gas-phase dissociation SeMe(NiPr2)⁺ → Se(NiPr2) + CH3⁺ by ωB97M-V//ωB97X-D3(BJ) (remark: not checked against measurements; the ion is at best metastable) → fragmentation energy at 0 K 4.85 eV